First-principles data

- Ga2In5Te5Se2 in P1: r2SCAN average DOS within approximately ±0.4 eV of the Fermi level 0.383 states/eV per atom
- La3Ni4Ga2 intermetallic in C2/m, Cd atom occupying a Ga lattice site, 1 in 6: rev-vdW-DF2 average DOS within approximately ±0.4 eV of the Fermi level 0.805 states/eV per atom
- Ta2WV3C6 (tantalum tungsten vanadium carbide) in C2/m, neutral Ta vacancy defect, 24-atom cell: BLYP average DOS within approximately ±0.4 eV of the Fermi level 0.420 states/eV per atom
- MgLaZn in P31m, Ni substituting for Zn (next to 6 La and 3 Mg), 1 in 9: optB88-vdW average DOS within approximately ±0.4 eV of the Fermi level 0.868 states/eV per atom
- Pd4Ag3Te (palladium silver telluride) in I4/mmm, neutral Pd vacancy defect, 32-atom cell: PBEsol average DOS within approximately ±0.4 eV of the Fermi level 0.445 states/eV per atom
- Ag2ZnF5 (silver zinc fluoride) in Cc: r2SCAN average DOS within approximately ±0.4 eV of the Fermi level 0.437 states/eV per atom
- inverse perovskite InLa3N: PBEsol average DOS within approximately ±0.4 eV of the Fermi level 0.564 states/eV per atom
- Y6As5Bi in C2/m, neutral H interstitial, 36-atom cell: LDA average DOS within approximately ±0.4 eV of the Fermi level 0.155 states/eV per atom
- rhombohedral antimony, Pd on a lattice site, 1 in 32: HSE06 average DOS within approximately ±0.4 eV of the Fermi level 0.251 states/eV per atom
- FeCoPtNi5 in P4/mmm, neutral Ni vacancy (next to 4 Fe and 8 Ni), 32-atom cell: PBEsol average DOS within approximately ±0.4 eV of the Fermi level 1.141 states/eV per atom, spin polarization ratio near the Fermi energy -51.42 %, total magnetization of the cell 31.81 Bohr magnetons, highest spin moment of any atom 2.882 Bohr magnetons
- Co2AlSi2 (cobalt aluminum silicide) in P-3m1, Ga atom occupying a Co lattice site, 1 in 12: HSE06 average DOS within approximately ±0.4 eV of the Fermi level 0.145 states/eV per atom
- YFe2Ge2 (yttrium iron germanide) in I4/mmm, As atom occupying a Ge lattice site, 25% As: MS-PBEl average DOS within approximately ±0.4 eV of the Fermi level 0.602 states/eV per atom, spin polarization ratio near the Fermi energy -31.57 %, total magnetization of the cell 1.862 Bohr magnetons, highest spin moment of any atom 0.498 Bohr magnetons
- Ir3Pt in P4/mmm: PBEsol average DOS within approximately ±0.4 eV of the Fermi level 1.041 states/eV per atom
- Ga3In3N5As in Cm, C atom occupying a N lattice site (site 4 of 5), 1 in 15: r²SCAN+D4 average DOS within approximately ±0.4 eV of the Fermi level 0.037 states/eV per atom
- VNi2Zn in P4/mmm: r²SCAN+SOC average DOS within approximately ±0.4 eV of the Fermi level 0.675 states/eV per atom
- Rh4SiP in R-3m: PBEsol average DOS within approximately ±0.4 eV of the Fermi level 0.566 states/eV per atom
- MgHf2C (magnesium hafnium carbide) in R3m: HSE06 average DOS within approximately ±0.4 eV of the Fermi level 0.462 states/eV per atom
- Hf4GePN2 in P-6m2: HSE06 average DOS within approximately ±0.4 eV of the Fermi level 0.270 states/eV per atom
- MnPtCu2 intermetallic in I4/mmm: OFR2 average DOS within approximately ±0.4 eV of the Fermi level 0.391 states/eV per atom, spin polarization ratio near the Fermi energy -11.30 %, highest spin moment of any atom 3.821 Bohr magnetons
- Ti2WCuAl8 intermetallic in Amm2, Hg atom occupying an Al lattice site (next to 6 Al, 2 Cu, 2 Ti and 2 W), 1 in 24: LDA average DOS within approximately ±0.4 eV of the Fermi level 0.435 states/eV per atom
- In3N2P in P3m1, Si atom occupying an In lattice site (site 3 of 6), 1 in 18: r²SCAN+rVV10+SOC average DOS within approximately ±0.4 eV of the Fermi level 0.061 states/eV per atom
- Au5Cu in P-62m, neutral Au vacancy (next to 10 Au and 2 Cu), 36-atom cell: HSE06 average DOS within approximately ±0.4 eV of the Fermi level 0.276 states/eV per atom
- Co4Al13 intermetallic in Pnnm, Si atom occupying an Al lattice site (site 8 of 15), 1 in 78: LDA average DOS within approximately ±0.4 eV of the Fermi level 0.324 states/eV per atom
- CuAl2Ru2 intermetallic in P4/m: MS-PBEl average DOS within approximately ±0.4 eV of the Fermi level 0.604 states/eV per atom